At the LC-ωPBE-D3(BJ)/SMD//B3LYP-D4 level, Hf–O bond cleavage in HfF3-OHf(OH)3 (a cluster model of HfO2) by F⁻ in aqueous solution (with 3 extra explicit water molecules and 1 M etchant, route where the new group first attaches to the metal) (remark: this method missed its lab check; includes the metal's uptake of water; the metal may hold too few waters; forms with a further bridge, which can be much lower, were left out) shows a Gibbs free energy of the reactant complex relative to the separated reactants at 25 °C of -88.8 kJ/mol, a ΔG of TS1 for Hf-F bond formation at 25 °C with respect to the separate reactants of -68.8 kJ/mol, a free energy at 25 °C of the intermediate with the bond unbroken and a new non-aqua ligand on the metal centre, relative to the isolated reactants of -157.9 kJ/mol, a free energy of the second transition state (Hf–O bond breaking) relative to the isolated reactants at 25 °C of -85.2 kJ/mol and a Gibbs free energy of the product complex relative to the separated reactants at 25 °C of -114.4 kJ/mol.

According to HSE06 on r2SCAN geometries, an O atom (bonded to 4 Zn; 3.13 Å from the defect) at an O vacancy holding one H (charge +1; as H on metal; the missing O was bonded to 1 In and 3 Zn; nearest metals Zn at 1.7 Å, In at 1.9 Å, Zn at 2.2 Å, Zn at 2.7 Å and In at 3.3 Å) in amorphous oxide of In and Zn in the atomic ratio 1:2 (remark: such values missed their lab check; a learned potential made the glass; the sign means little, as η is near 1) has a ¹⁷O C_Q of 2.46 MHz.

At the r2SCAN on HSE06 geometries level, the C_Ge-S_Ge associate in alpha-Ge (at the measured lattice, charge +1, spin 1/2, about C3v symmetry, nucleus: Ge with 4 Ge at 2.44 to 2.45 Å, 6.37 Å from the atom with the most spin, mean of 3 alike) shows a ∫(ρ↑ − ρ↓) dV over the atom's Voronoi cell of 0.006 electrons.

According to HSE06-D3(BJ)//r2SCAN+rVV10, the reaction O-H* + MgCp2 → O-Mg(C5H5)* + CpH (first ligand exchange) on hydroxylated m-HfO2(001) (7.6 bridging OH nm⁻²) (periodic surface cell, 1.06 nm²) (remark: r2SCAN+rVV10 missed its lab check on barriers; a higher saddle may lie on the way) has a ΔE‡ (from the adsorbed state) of 0.39 eV, a relative energy of the transition state (zero = separated reactants) of -1.01 eV and a reverse barrier from the adsorbed products of 0.82 eV.

According to LAK ΔSCF on r2SCAN geometries, a Zn atom (neighbours O at 1.83, 1.88 and 1.89 Å; nearest metal Zn at 2.99 Å; 2.62 Å from the defect) at an O vacancy (charge +2; the missing O was bonded to 4 Zn; nearest metals Zn at 2.1 Å, Zn at 2.6 Å, Zn at 2.8 Å, Zn at 2.9 Å and Ga at 3.5 Å) in amorphous In-Ga-Zn oxide (In:Ga:Zn = 1:3:6) (remark: not checked against measurements; a learned potential made the glass; without the cell's charged background, about 0.2 eV higher per unit of positive charge) has a XPS chemical shift ΔEb of the Zn 2p level relative to its mean in the defect-free film of 0.70 eV.

At the HSE06 on r2SCAN geometries level, R3m InGaZnO4 with 11.1% of the Ga atoms replaced by Pb (1.4×10²¹ cm⁻³) (crystal with separate Ga and Zn layers, neutral dopants in a periodic supercell, undoped r2SCAN lattice parameters, without SOC) (remark: not checked against measurements) shows a calculated undoped host band gap of 2.995 eV and a calculated bandgap from the top of the filled bands to the bottom of the empty bands in the doped cell, on the sampled k-mesh of 0.409 eV.

At the RPBE-D3//r2SCAN+rVV10 level, MoO2Cl2 adsorbed on graphite(0001) (coverage 0.77 × 10¹⁴ cm⁻², molecular state) (remark: not checked against measurements) shows an adsorption energy E_ads (negative = exothermic) of -0.45 eV.

At the r2SCAN+rVV10 with HSE06 band edges level, F on Sb's site in Al2SbAs (P-4m2) (an ordered alloy) (remark: such peaks were too low in GaN) shows a luminescence peak if a centre of charge +2 captures an electron radiatively of 0.55 eV.